PBE run on thallium monosulfide (TlS) (space group Fm-3m, cubic) finished: density = 7.82 g/cm³, energy above competing phases = 83 meV/atom, cohesive energy = 2.71 eV/atom, states at Fermi level = 0.63 per eV per atom [measured: TlS (tetragonal, I4/mcm): density 7.61 g/cm³]
r2SCAN+rVV10 run on RbYZnTe₃ (space group Cmcm, orthorhombic) finished: net moment = 0.0 μB per atom
PBEsol run on lithium metasilicate (Li₂SiO₃) (space group C222₁, orthorhombic), neutral missing Si atom (v_Si) finished: change of the net moment by a vacancy = 0.00 μB
r2SCAN+rVV10 run on (211) AcIn surface (space group Pm-3m, cubic) finished: work function = 3.0 eV